DFT results

When a Si-for-P substitution (SiP) in CdPSb in #5 is calculated with DFT-HSE06, the ε(0/-1) − E$_{v}$ is 0.00 eV and the E$_{c}$ − ε(0/-1) is 0.71 eV.

We ran DD-RSH-CAM on a native Zr interstitial ($\mathrm{Zr_{i}}$) in BaN$_{2}$Zr in #129 (remark: further charges may be stable) and found that its ε(+1/0) − E$_{v}$ is 2.37 eV and its E$_{c}$ − ε(+1/0) is 0.00 eV.

When a Ta-for-Ti substitution (TaTi) in rutile titanium dioxide in #136 is calculated with DFT-HSE06 (remark: further charges may be stable), the ε(+1/0) − E$_{v}$ is 3.13 eV and the E$_{c}$ − ε(+1/0) is 0.27 eV.

We ran DD-RSH-CAM on a Li-for-Sr substitution (LiSr) in beta-strontium orthosilicate in #14 (site 4e at 0.31 0.16 0.08) (remark: further charges may be stable) and found that its ε(+1/0) − E$_{v}$ is 2.01 eV, its E$_{c}$ − ε(+1/0) is 6.27 eV, its ε(0/-1) − E$_{v}$ is 2.25 eV and its E$_{c}$ − ε(0/-1) is 6.03 eV.

We ran DFT-HSE06 on Zn vacancy in CdZnSe2 in Pmn21 (remark: further charges may be stable) and found that its ε(+2/0) − E$_{v}$ is 0.30 eV, its E$_{c}$ − ε(+2/0) is 1.54 eV, its ε(0/-1) − E$_{v}$ is 0.60 eV, its E$_{c}$ − ε(0/-1) is 1.25 eV, its ε(-1/-2) − E$_{v}$ is 0.63 eV and its E$_{c}$ − ε(-1/-2) is 1.22 eV.

When F on O's site next to Ga on Zr's site in monoclinic ZrO2 in P21/c is calculated with DFT-r2SCAN (remark: the host may rearrange around F_O–Ga_Zr(+2)), the ε(+2/+1) − E$_{v}$ is -0.28 eV.

When F on Se's site in GeAsSe in Pnna is calculated with r²SCAN+rVV10 with HSE06 band edges, the ε(+1/0) − E$_{v}$ is 1.16 eV, the E$_{c}$ − ε(+1/0) is 1.11 eV, the ε(0/-1) − E$_{v}$ is 1.20 eV and the E$_{c}$ − ε(0/-1) is 1.07 eV.

We ran DFT-HSE06 on interstitial H in Lu2Si2O7 in C2/m and found that its ε(+1/-1) − E$_{v}$ is 4.36 eV and its E$_{c}$ − ε(+1/-1) is 2.18 eV.

When Y on Cd's site in CdIn4As4S in R3m is calculated with r²SCAN+rVV10 with HSE06 band edges, the ε(+1/0) − E$_{v}$ is 0.47 eV and the E$_{c}$ − ε(+1/0) is 0.00 eV.

When an interstitial H atom ($\mathrm{H_{i}}$) in Br$_{4}$CuLi$_{2}$Na in #121 is calculated with DFT-HSE06, the ε(+1/0) − E$_{v}$ is 1.13 eV, the E$_{c}$ − ε(+1/0) is 2.90 eV, the ε(0/-1) − E$_{v}$ is 1.76 eV and the E$_{c}$ − ε(0/-1) is 2.27 eV.

We ran DFT-r2SCAN on a vacancy–Sn defect pair (VIn–SnIn) in c-indium oxide (remark: the host may rearrange around Sn_In–v_In(+1)) and found that its ε(+1/-2) − E$_{v}$ is 1.04 eV.

We ran r²SCAN with HSE06 band edges on a N-for-O substitution (NO) in cubic O$_{8}$Ti$_{3}$Zn$_{2}$ (site 8c at 0.39 0.39 0.39) (remark: further charges may be stable) and found that its ε(+3/+2) − E$_{v}$ is 1.48 eV, its E$_{c}$ − ε(+3/+2) is 2.93 eV, its ε(+2/-1) − E$_{v}$ is 1.74 eV and its E$_{c}$ − ε(+2/-1) is 2.68 eV.

We ran DFT-r2SCAN on a vacancy–Si defect pair (VAl–SiAl) in theta-alumina in #12 (remark: the host may rearrange around Si_Al–v_Al(-1)) and found that its ε(-1/-2) − E$_{v}$ is 1.11 eV.

We ran r²SCAN with HSE06 band edges on an Al-for-Zr substitution (AlZr) in reidite (zirconium silicate) (remark: further charges may be stable) and found that its ε(0/-1) − E$_{v}$ is 1.27 eV and its E$_{c}$ − ε(0/-1) is 4.71 eV.

We ran DFT-HSE06 on a vacancy on the Ga sublattice (VGa) in Ga$_{2}$SSi in #122 (remark: further charges may be stable) and found that its ε(+1/-1) − E$_{v}$ is 0.52 eV, its E$_{c}$ − ε(+1/-1) is 1.60 eV, its ε(-1/-2) − E$_{v}$ is 1.89 eV, its E$_{c}$ − ε(-1/-2) is 0.22 eV, its ε(-2/-3) − E$_{v}$ is 1.97 eV and its E$_{c}$ − ε(-2/-3) is 0.15 eV.

When a Cr-for-Sn substitution (CrSn) in Ag$_{2}$BeSe$_{4}$Sn in #121 is calculated with r²SCAN+rVV10 with HSE06 band edges (remark: further charges may be stable), the ε(0/-1) − E$_{v}$ is 0.64 eV and the E$_{c}$ − ε(0/-1) is 0.08 eV.